SnPbSeTe (No. 123), [001] axis strained uniaxially by +3%
functional: PBEsol
volume: 31 Å³ per atom